With HSE06, we obtain for the Sr_La–Hf_Al complex in rhombohedral AlLaO₃ a binding energy (positive if they attract) (Fermi level at the valence band's top) of 0.03 eV, a binding energy (positive if they attract) (Fermi level at mid-gap) of 0.23 eV and a binding energy (positive if they attract) (Fermi level at the conduction band's bottom) of 0.23 eV.
Calculations on the As_C–As_C complex in C (Fd3̄m) with r2SCAN yield a binding energy (positive if they attract) (As_C(+1) + As_C(+1) → As_C–As_C(+2)) of -3.18 eV.